DFT results

CdAsI [P2$_1$/m], (001) in-plane biaxial strain of +1.5% by HSE06+D3(BJ) → electronic density of states near the Fermi level (within about 0.2 eV) 0.132 states/eV per atom
SiHBr$_3$ [P6$_3$], P = 2 GPa by DD-r2SCANH+SOC → theoretical smallest direct gap 7.402 eV
Ga$_5$NiTaTi [P4/mmm] by SevenNet-0 (machine-learned potential) → volume per atom 15.6 Å³/atom
In$_2$Ni$_3$ [P$\bar{3}$m1], constrained to the Au$_3$In$_2$ lattice by DFT-PBEsol → theoretical energy band gap 0.00 eV
AlPdSr [P$\bar{6}$2m], constrained to the SrPdIn lattice by DFT (LDA) → electronic density of states near the Fermi level (within about 0.2 eV) 0.585 states/eV per atom
NbNi$_2$Ge$_2$ [I4/mmm] by DFT-PBEsol → electronic density of states near the Fermi level (within about 0.2 eV) 0.646 states/eV per atom, modulus of rigidity (Hill average) 56.10 GPa, Young's modulus (Voigt–Reuss–Hill average) 152.8 GPa, elastic constant C$_{11}$ 223.3 GPa, elastic constant C$_{12}$ 165.5 GPa, elastic constant C$_{13}$ 152.9 GPa
MoCa$_2$O$_4$ [I4/mmm], constrained to the Sr$_2$MoO$_4$ lattice by DFT (r2SCAN) → mean distance to the closest neighbouring atom 2.117 angstrom, ⟨d$_{NN}$⟩ (Ca site, 9-fold coordination) 2.725 angstrom
SiS2 [C2/m] by B3LYP → theoretical smallest direct gap 2.256 eV
Ba2Cl3Br [P-3m1] by SCAN0 → theoretical smallest direct gap 5.974 eV
AlB2-type MnB$_2$, +3.38% shear deformation between [1$\bar{1}$00] and [0001] by DFT-PBEsol → theoretical energy band gap 0.00 eV [experiment: unstrained MnB2 (P6/mmm): band gap = 0 eV (a metal, no gap)]
Mg$_2$AsBiO$_6$ [R3], constrained to the Mg$_2$ScBiO$_6$ lattice by MS0 → orientationally averaged effective hole mass (harmonic average) 2.374 m0
LaKI$_4$ [P4/mmm] by LDA+SOC → bulk modulus 24 GPa
Zn$_5$Ag [Cmmm], -1.5% uniaxial strain parallel to [010] by rev-vdW-DF2 → electronic density of states near the Fermi level (within about 0.2 eV) 0.307 states/eV per atom
Ga$_4$P$_3$Bi [I$\bar{4}$2m] by PET-OMat-S (machine-learned potential) → volume per atom 23.5 Å³/atom
Ir$_6$TaNb [P$\bar{6}$m2] by DFT-PBEsol → E$_f$ -0.66 eV per atom
CoIrRu$_4$ [P3m1], -0.8% uniaxial strain parallel to [11$\bar{2}$0] by PBEsol+DMFT → largest lasting magnetic moment of any d shell in the paramagnetic regime 0.556 μ_B, max. d-shell μ$_{inst}$ 1.595 μ_B, mass enhancement factor 1.478
B3AlP3As [Pmm2] by PET-MAD-S 1.6 (machine-learned potential) → modulus of rigidity (Hill average) 96.73 GPa, Young's modulus (Voigt–Reuss–Hill average) 232.9 GPa, ν (Hill average) 0.204, Vickers hardness H$_V$ from an empirical formula 14.61 GPa, longitudinal wave speed c$_L$ in a polycrystal 8.789 km/s, transverse elastic wave velocity in the polycrystal 5.362 km/s
SnV$_7$ [I4/mmm] by DFT (r2SCAN) → E$_f$ -0.05 eV per atom
Fr$_3$HCl$_2$ [P$\bar{3}$m1] by PET-MAD-S 1.6+D3(BJ) (machine-learned potential) (remark: without LO-TO splitting) → maximum zone-center phonon frequency (no LO-TO splitting) 469 cm⁻¹
MoMnNi6 [P-6m2] by r2SCAN+rVV10 → electronic density of states near the Fermi level (within about 0.2 eV) 0.813 states/eV per atom, near-E$_F$ spin polarization 19.92 %, largest atomic spin magnetic moment 3.784 μ_B
U$_3$As$_4$ [I$\bar{4}$3d] by BLYP → theoretical energy band gap 0.00 eV [experiment: band gap = 0 eV (Th3P4 type, metallic, no gap)]
Al$_8$PtCuGd$_2$Ge$_4$ [C2/m] by DFT-PBEsol → volume per atom 19.0 Å³/atom
C2P4O4Se3 [C2/c] by HSE06+D3 → theoretical smallest direct gap 1.463 eV
InFeCe$_3$ [Pm$\bar{3}$m] by PET-OMat-S (machine-learned potential) → E$_f$ -0.21 eV per atom